DFT results

Formula, Symmetry, System, Functional, Remark, Formation energy [eV]
monoclinic Ge₇SSe₂Te₄, "Cm, No. 8", "neutral antisite germanium on the tellurium sublattice (site 4 of 4), 42-atom cell, μi = μi(pure element)", r²SCAN+SOC, doubtful: it includes the strain energy of another functional's geometry, 1.4